Q: What does r²SCAN give for intermetallic ScTiPd6 [P4/mmm, tetragonal]?
A: The energy of formation is -0.78 eV/atom.

Task: estimate the r²SCAN result for the sodium copper fluoride Na6CuF12 [R-3, rhombohedral].
Answer: distance to the next valence band of its spin 0.00 eV and distance to the valence top of the other spin 0.70 eV

Task: estimate the r2SCAN+U result for the thallium magnesium vanadium fluoride Tl3Mg2VF9 [P-3m1, trigonal].
Answer: quadrupole coupling size (V) 0.112 MHz and highest NQR line (V) 0.024 MHz

Task: estimate the r²SCAN result for C10H5BrO3 [P-1].
Answer: r2SCAN gap without the coupling 2.68 eV

Q: What does r²SCAN give for intermetallic NbMo14Cr [P4/mmm, tetragonal]?
A: The electrons per atom (filled shells, Nb 4d) is 4.2, the band centre from the Fermi level (filled shells, Nb 4d) is -2.70 eV, the electrons per atom (filled shells, Mo 4d) is 5.1, the band centre from the Fermi level (filled shells, Mo 4d) is -2.88 eV, the electrons per atom (filled shells, Cr 3d) is 5.1 and the band centre from the Fermi level (filled shells, Cr 3d) is -2.07 eV.

Q: What does r²SCAN give for ScPdZn [Cmcm]?
A: The resistivity times mean free path along worst axis is 14.0 ×10⁻¹⁶ Ω m².

Q: What does r²SCAN give for intermetallic ScTi2Al [Cmcm, orthorhombic]?
A: The mean Bader charge (Sc) is 1.32 e, the mean Bader charge (Ti) is 0.25 e and the mean Bader charge (Al) is -1.83 e.

Task: estimate the r2SCAN+rVV10 result for intermetallic BaSrCuGa [R3m, rhombohedral].
Answer: mean Bader charge (Ba) 0.84 e, mean Bader charge (Sr) 0.95 e, mean Bader charge (Cu) -0.78 e and mean Bader charge (Ga) -1.01 e

Q: What does r²SCAN give for Fe5Cr2SiB2 [P4/mbm, tetragonal] (remark: metallic, and in good metals electrons carry most of the heat)?
A: The bulk over shear modulus is 1.27, the longitudinal sound speed is 7.27 km/s, the transverse sound speed is 4.51 km/s, the mean sound speed is 4.97 km/s, the Debye temperature is 689 K and the minimum lattice thermal conductivity is 2.0 W/(m K).

Task: estimate the r2SCAN+rVV10 result for C10H10MnN8O6 [P-1, triclinic].
Answer: hole mass (along a) 16 m_e

Task: estimate the r²SCAN result for the niobium nickel boride NbNi2B4 [Immm, orthorhombic].
Answer: interband ε2 (3 eV) 14 and interband ε2 (5 eV) 11

Task: estimate the r2SCAN+rVV10 result for CsLiTeBr6 [P312].
Answer: electron density of states mass 4.1 m_e, effective density of conduction states at 300 K 2.1e+20 per cm³, distance to the next conduction band 0.14 eV, hole mass 13 m_e, hole density of states mass 19 m_e and effective density of valence states at 300 K 2.1e+21 per cm³

Q: What does r2SCAN+rVV10 give for NpCs2O2S2 [C2/m, monoclinic]?
A: The distance to the next valence band of its spin is 0.03 eV.

Q: What does r²SCAN give for Ti4Cr2C3P3 [C2/c]?
A: The electrons per atom (filled shells, P 3p) is 3.7 and the band centre from the Fermi level (filled shells, P 3p) is -3.81 eV.

Task: estimate the r2SCAN + SOC result for Na6Pb3P4S16 [R3m].
Answer: valence spin splitting 0.00 meV, conduction spin splitting 83 meV and conduction spin splitting coefficient α 0.52 eV Å

Task: estimate the r²SCAN result for ZrSn2 [P6222].
Answer: interband ε2 (0.5 eV) 41, interband ε2 (0.75 eV) 27, interband ε2 (1 eV) 33, interband ε2 (1.25 eV) 27, interband ε2 (1.5 eV) 26 and interband ε2 (2 eV) 23